Within r2SCAN meta-GGA, Pd$_6$YNaO$_8$ (space group Pm-3, no. 200) is found to have a mean Bader atomic volume of sodium of 7.9 Å^3, a mean Bader atomic volume of yttrium of 11.7 Å^3, a mean Bader atomic volume of palladium of 14.6 Å^3 and a mean Bader atomic volume of oxygen of 10.4 Å^3.
Within r2SCAN+rVV10, Rb$_2$PtO$_6$H$_6$ (space group P-3, no. 147) is found to have a mean Bader atomic volume of rubidium of 24.6 Å^3, a mean Bader atomic volume of platinum of 12.6 Å^3, a mean Bader atomic volume of oxygen of 15.1 Å^3 and a mean Bader atomic volume of hydrogen of 1.9 Å^3.
CaW2B6 (space group Immm) was studied in r2SCAN meta-GGA, where its mean Bader atomic volume of calcium equals 12.0 Å^3, its mean Bader atomic volume of tungsten equals 13.2 Å^3 and its mean Bader atomic volume of boron equals 9.2 Å^3.
Sn$_3$InTi$_{12}$ (space group Pmmm, no. 47) was studied in r2SCAN meta-GGA, where its mean Bader atomic volume of titanium equals 14.9 Å^3, its mean Bader atomic volume of indium equals 27.5 Å^3 and its mean Bader atomic volume of tin equals 29.1 Å^3.
Cs2RbMg2Br7 (space group I4/mmm) was studied in r2SCAN+rVV10, where its mean Bader atomic volume of cesium equals 38.5 Å^3, its mean Bader atomic volume of rubidium equals 28.6 Å^3, its mean Bader atomic volume of magnesium equals 5.9 Å^3 and its mean Bader atomic volume of bromine equals 38.8 Å^3.
Within r2SCAN meta-GGA, Bi$_2$O$_6$Se (space group Ccce, no. 68) is found to have a mean Bader atomic volume of bismuth of 17.6 Å^3, a mean Bader atomic volume of selenium of 7.6 Å^3 and a mean Bader atomic volume of oxygen of 13.7 Å^3.
Within r2SCAN meta-GGA, Na5LaMo4O16 (space group I41/a) is found to have a mean Bader atomic volume of sodium of 9.0 Å^3, a mean Bader atomic volume of lanthanum of 17.5 Å^3, a mean Bader atomic volume of molybdenum of 10.5 Å^3 and a mean Bader atomic volume of oxygen of 17.3 Å^3.
Within r2SCAN+rVV10, TiTeSe (space group P2/m, no. 10) is found to have a mean Bader atomic volume of titanium of 10.2 Å^3, a mean Bader atomic volume of tellurium of 35.1 Å^3 and a mean Bader atomic volume of selenium of 29.2 Å^3.
Within r2SCAN meta-GGA, MgCuAu4Al2 (space group R-3m) is found to have a mean Bader atomic volume of magnesium of 5.2 Å^3, a mean Bader atomic volume of copper of 11.3 Å^3, a mean Bader atomic volume of gold of 23.9 Å^3 and a mean Bader atomic volume of aluminum of 7.4 Å^3.
CeAgK$_2$Cl$_8$ (space group P-1, no. 2) was studied in r2SCAN+rVV10, where its mean Bader atomic volume of potassium equals 21.1 Å^3, its mean Bader atomic volume of silver equals 17.7 Å^3, its mean Bader atomic volume of cerium equals 17.5 Å^3 and its mean Bader atomic volume of chlorine equals 33.2 Å^3.
Ga$_6$RhBa (space group P4/mmm, no. 123) was studied in r2SCAN meta-GGA, where its mean Bader atomic volume of barium equals 25.2 Å^3, its mean Bader atomic volume of rhodium equals 20.8 Å^3 and its mean Bader atomic volume of gallium equals 18.8 Å^3.
Within r2SCAN meta-GGA, ZnPt$_3$Ti$_2$ (space group C2/m, no. 12) is found to have a mean Bader atomic volume of titanium of 9.4 Å^3, a mean Bader atomic volume of platinum of 19.8 Å^3 and a mean Bader atomic volume of zinc of 11.3 Å^3.
Within r2SCAN meta-GGA, Pb2LaF11 (space group Ibam) is found to have a mean Bader atomic volume of lead of 12.4 Å^3, a mean Bader atomic volume of lanthanum of 17.8 Å^3 and a mean Bader atomic volume of fluorine of 15.3 Å^3.
Within r2SCAN meta-GGA, Ti$_3$ZrHf$_4$ (space group Pmm2, no. 25) is found to have a mean Bader atomic volume of hafnium of 21.8 Å^3, a mean Bader atomic volume of zirconium of 23.1 Å^3 and a mean Bader atomic volume of titanium of 18.1 Å^3.
Within r2SCAN+U, KNa₂PuBr₆ (space group R3) is found to have a mean Bader atomic volume of potassium of 22.3 Å^3, a mean Bader atomic volume of sodium of 10.0 Å^3, a mean Bader atomic volume of plutonium of 21.9 Å^3 and a mean Bader atomic volume of bromine of 44.6 Å^3.
ThPbAg$_2$Br$_8$ (space group P-1, no. 2) was studied in r2SCAN+rVV10, where its mean Bader atomic volume of silver equals 23.4 Å^3, its mean Bader atomic volume of lead equals 25.5 Å^3, its mean Bader atomic volume of thorium equals 21.3 Å^3 and its mean Bader atomic volume of bromine equals 36.7 Å^3.
Within r2SCAN+rVV10, C$_4$H$_{10}$Bi (space group P2$_1$/c, no. 14) is found to have a mean Bader atomic volume of carbon of 10.3 Å^3, a mean Bader atomic volume of bismuth of 35.6 Å^3 and a mean Bader atomic volume of hydrogen of 6.6 Å^3.
Pa2U2Se7 (space group Imm2) was studied in r2SCAN meta-GGA, where its mean Bader atomic volume of protactinium equals 20.7 Å^3, its mean Bader atomic volume of uranium equals 21.8 Å^3 and its mean Bader atomic volume of selenium equals 27.6 Å^3.
Within r2SCAN meta-GGA, Au$_4$Mg$_2$CaSr (space group R-3m, no. 166) is found to have a mean Bader atomic volume of strontium of 20.2 Å^3, a mean Bader atomic volume of calcium of 14.3 Å^3, a mean Bader atomic volume of magnesium of 7.4 Å^3 and a mean Bader atomic volume of gold of 34.7 Å^3.
Within r2SCAN+rVV10, C$_{14}$H$_{13}$NO (space group Pc, no. 7) is found to have a mean Bader atomic volume of carbon of 10.6 Å^3, a mean Bader atomic volume of hydrogen of 5.6 Å^3, a mean Bader atomic volume of oxygen of 16.6 Å^3 and a mean Bader atomic volume of nitrogen of 15.3 Å^3.
Within r2SCAN meta-GGA, PdFe$_2$Zr$_5$ (space group I4/mcm, no. 140) is found to have a mean Bader atomic volume of zirconium of 16.7 Å^3, a mean Bader atomic volume of iron of 20.8 Å^3 and a mean Bader atomic volume of palladium of 26.1 Å^3.
Zn$_3$W$_4$Zr$_2$C$_3$ (space group C2/c, no. 15) was studied in r2SCAN meta-GGA, where its mean Bader atomic volume of zirconium equals 14.3 Å^3, its mean Bader atomic volume of tungsten equals 15.1 Å^3, its mean Bader atomic volume of zinc equals 15.9 Å^3 and its mean Bader atomic volume of carbon equals 10.1 Å^3.
Within r2SCAN+rVV10, KAgTeI6 (space group P312) is found to have a mean Bader atomic volume of potassium of 22.7 Å^3, a mean Bader atomic volume of silver of 20.7 Å^3, a mean Bader atomic volume of tellurium of 23.5 Å^3 and a mean Bader atomic volume of iodine of 50.7 Å^3.
Within r2SCAN+rVV10, PbAgLiI$_4$ (space group Imma, no. 74) is found to have a mean Bader atomic volume of lithium of 4.3 Å^3, a mean Bader atomic volume of silver of 26.3 Å^3, a mean Bader atomic volume of lead of 26.5 Å^3 and a mean Bader atomic volume of iodine of 48.5 Å^3.